Simulation summary

HSE06 hybrid DFT gives Y on Al's site next to a vacancy of Al in wurtzite AlN (space group P63mc) (charge -2, spin 1/2, about Cs symmetry) a total spin population on the Al atoms of 0.00 electrons, a total spin population on the N atoms of 1.00 electrons and a total spin population on the Y atoms of 0.00 electrons. r2SCAN meta-GGA predicts that Ga on As's site next to a vacancy of As in zinc-blende GaAs (space group F-43m) (charge -1) has a net Bader charge of one arsenic atom located 3.5 Å from the centre of the defect of -0.65 e, a net Bader charge of one gallium atom located 3.8 Å from the centre of the defect of 0.41 e, a net Bader charge of one gallium atom located 4.1 Å from the centre of the defect of 0.45 e, a net Bader charge of one arsenic atom located 4.4 Å from the centre of the defect of -0.67 e, a net Bader charge of one arsenic atom located 4.5 Å from the centre of the defect of -0.67 e and a net Bader charge of one arsenic atom located 5.1 Å from the centre of the defect of -0.64 e. LAK with a full core hole on r²SCAN geometries predicts that an O atom (neighbours Ga at 1.83 Å (which has 4 O), In at 2.12 Å (6 O), In at 2.18 Å (6 O)) in In-Ga-O in the amorphous phase (In:Ga at. ratio 2:1) (non-defective cell, melt-quench realization 1, spectrum broadened by 1 eV, photon energies calibrated using the experimental ZnO peak) (remark: not checked against measurements; a learned potential made the glass) has an O K-edge absorption intensity at the top of peak 1 of 2 (as a cross section) of 0.91 Mb and an O K-edge XAS peak cross-section (peak 2 of 2) of 0.92 Mb. rev-vdW-DF2 predicts that the band of the antisymmetric Si-N stretch of N bonded to Hf and two Si (one mode per cell) at the reacting site after the step N-HfCl(NH2)2* + NH3 → N-Hf(NH2)3* + HCl (earlier: HfCl4 binds at N-H and loses Cl as HCl, then NH3 replaces the grafted group's Cl with NH2, releasing HCl (twice)) on β-Si3N4(0001) surface terminated with 6.0 NH2 and 6.0 NH per nm² (cell area 1.5 nm²) (remark: the product may have lower forms) has an avg. bond length (stretching bonds) of 1.706 Å. rev-vdW-DF2 on r²SCAN+rVV10 geometries predicts that the reaction Zn-O + HF → Zn-F + H-O of one molecule with one Zn-O bond in amorphous-phase Zn2SiO4 (reaction at one typical 2.05 Å bond, where the attacked Zn has 4 O ligands and the departing O binds 1 Si and 2 Zn at 104° and 116° to that bond) (remark: the same calculation in r2SCAN+rVV10 missed its lab check on reaction energies; a learned potential made the glass; other bonds change too; the search is unsure in glasses with a metal) has a reaction energy relative to the gas-phase molecule and the pristine glass (negative = exothermic) of 0.94 eV. rev-vdW-DF2 gives an ordered monolayer of the carboxylic acid C8H8O2 (R-COOH → RCOO* + H*, R = benzyl, H* on a surface anion) on bare monoclinic HfO2(001) (3.79 molecules per nm², 2 per cell) (remark: this kind of calculation missed its lab check; such changes were mostly too negative; the surface may rebuild to a lower form; includes a rearrangement of the surface) a ΔΦ (vacuum level shift, no band bending) of -1.63 eV. r2SCAN meta-GGA gives C on the La site in hexagonal lanthana (M_tot = 0 μ_B at q = -1, M_tot = 1 μ_B at q = -2, metastable state at q = -1) (remark: it has rearranged away from the named sites; one charge is never the lowest (negative U); the same atoms are lower as another defect; the host also self-traps holes; from an extrapolated curve; such barriers missed their lab check, and real ones can be far lower) a Marcus-theory energy barrier to hole capture, initial charge -2 of 1.28 eV. r2SCAN meta-GGA gives an O atom (bonded to 1 In, 1 Ga and 2 Zn; 2.37 Å from the defect) at an O vacancy holding one H (charge -1; as H on metal; the missing O was bonded to 2 In and 1 Zn; nearest metals In at 1.8 Å, In at 1.9 Å, Zn at 2.2 Å, Ga at 2.8 Å and Ga at 3.0 Å) in amorphous InGaZnO4 (remark: such values missed their lab check; a learned potential made the glass; the structure isn't a minimum in HSE06; it may ionize in a larger cell; metals trap two of the electrons, and in HSE06 such forms are almost never as stable as charge +1) a C_Q(¹⁷O) of 2.95 MHz and an EFG tensor asymmetry of 0.41.